Simulation summary

Formula  Case  Method  Remark  Result
low-density amorphous structure of InGaZnO4 at 5.53 grams per cubic centimetre  In atom (bonded to 5 O and 1 H; to 6 O without the defect; 1.99 Å from the defect) at an O vacancy holding one H (charge -1; as H on metal; the missing O was bonded to 3 In and 1 Ga; nearest metals Ga at 2.0 Å, In at 2.2 Å, In at 2.3 Å, In at 2.7 Å and In at 3.0 Å)  r²SCAN  not checked against measurements; a learned potential made the glass; metals trap two of the electrons, and in HSE06 such forms are almost never as stable as charge +1; without the cell's charged background, about 0.2 eV higher per unit of positive charge; with the core hole its sign may differ  initial-state indium 1s core-electron binding energy minus its mean value in the film without defects 0.01 eV; In 1s binding energy shift in the initial-state approximation, relative to the same atom without the defect 0.09 eV
gas-phase ion-pair formation e⁻ + 4-FC6H4NH2 → C6H6N⁺ (SMILES Nc1cc[c]cc1) + F⁻ + e⁻  parent molecule: 4-fluoroaniline  r2SCAN-D4//ωB97X-D3(BJ)  not checked against measurements  thermodynamic energy threshold E_thr at 0 K 9.49 eV